crystal	space group	system	method	calculated band gap [eV]
SrF2	P42/mnm	-	HSE06@PBE	8.4
PbSiGe2	P1	P1 ordering, 58% unlike pairs	r2SCAN	0.0
Fe4Co	Fmmm	-1% biaxial strain in the (001) plane	PBEsol	0.0
GaMn	P4/mmm	in the TiGa lattice	optB88-vdW	0.0